Calculated properties

clean (001) face of TiSi<sub>2</sub> in the C54 structure, F atom (bonded to Mo, and to Si of the surface) of intact adsorbed MoF6, 0.64 nm⁻² coverage by r2SCAN+rVV10 (remark: the thin slab distorts; the surface is metastable, as it has a lower form; partly dissociated, with a bond stretched by over 18%; at best metastable, as a reacted form is lower; a bond of the surface opens) -> F–Mo bond length 2.25 Å, adsorbate–substrate bond distance d(F–Si) 1.72 Å, vertical offset Δz from the highest non-H atom of the pre-adsorption surface 2.3 Å